1. Ba3PtN [Pm-3m]: vdW-DF2 Poisson's ratio (Hill) 0.289, isotropic aggregate VP 3.087 km s⁻¹, isotropic aggregate VS 1.681 km s⁻¹, Debye temperature from elastic constants 172.6 K
2. HfRuIrAl [F-43m]: r2SCAN Poisson's ratio (Hill) 0.263, isotropic aggregate VP 5.486 km s⁻¹, isotropic aggregate VS 3.111 km s⁻¹, Debye temperature from elastic constants 415.8 K